Simulation summary

| formula | space group | theory | reflectance (450 nm) [%] | reflectance (550 nm) [%] | reflectance (633 nm) [%] | reflectance (650 nm) [%] |
|---|---|---|---|---|---|---|
| Ti2PdAu | P4/mmm | DFT (r2SCAN) | 48 | 48 | 53 | 55 |
| NbPdPt | Imm2 | DFT (r2SCAN) | 54 | 55 | 55 | 56 |
| Sc3RhGaAl2Sn2 | Amm2 | DFT (r2SCAN) | 50 | 47 | 51 | 52 |
| SnGeSe3 | P-31m | r2SCAN+rVV10 | 35 | 35 | 35 | 34 |
| CuGa$_2$ | I4/mcm | DFT (r2SCAN) | 80 | 77 | 72 | 73 |
| TaNb$_{14}$Sn | P4/mmm | DFT (r2SCAN) | 53 | 54 | 64 | 65 |
| SrMg3Cu | P21/m | DFT (r2SCAN) | 71 | 74 | 76 | 76 |
| YCo$_2$Cu | R3m | DFT (r2SCAN) | 55 | 54 | 55 | 56 |
| Zr4C2Bi | R-3m | DFT (r2SCAN) | 37 | 45 | 53 | 53 |
| AcTcPO | P4/nmm | DFT (r2SCAN) | 27 | 25 | 33 | 36 |
| ScZrCu$_3$ | C2/m | DFT (r2SCAN) | 48 | 50 | 56 | 57 |
| La$_2$Pd$_4$Pt$_2$P | I4/mmm | DFT (r2SCAN) | 44 | 41 | 44 | 45 |
| monoclinic IrAg3I2Cl6 | C2/m, No. 12 | r2SCAN+rVV10 | 17 | 13 | 8 | 10 |
| Ag$_6$AuSn | P$\bar{6}$m2 | DFT (r2SCAN) | 70 | 78 | 79 | 80 |
| CaCu$_4$As$_2$ | R$\bar{3}$m | DFT (r2SCAN) | 43 | 50 | 50 | 50 |
| Hf$_6$ZrAl | Amm2 | DFT (r2SCAN) | 51 | 61 | 61 | 62 |
| Sr2Pt4AuAs3 | P-4m2 | DFT (r2SCAN) | 45 | 54 | 47 | 45 |
| Y$_3$Rh$_2$Ag | P4/mmm | DFT (r2SCAN) | 36 | 44 | 55 | 57 |
| LaPd7 | Fm-3m | DFT (r2SCAN) | 41 | 45 | 50 | 52 |
| Ca2Sc2Sn2O | I4/mmm | DFT (r2SCAN) | 40 | 37 | 41 | 40 |
| AuGeTe$_3$ | C2/m | r2SCAN+rVV10 | 38 | 40 | 46 | 46 |
| Zr$_3$Ir$_2$CuAl$_3$ | P$\bar{6}$2m | DFT (r2SCAN) | 54 | 56 | 56 | 57 |
| Mg$_4$Pd$_2$In | P6$_3$/mmc | DFT (r2SCAN) | 70 | 76 | 76 | 77 |
| PdIn$_2$Sn$_2$ | I4$_1$/amd | DFT (r2SCAN) | 75 | 77 | 74 | 74 |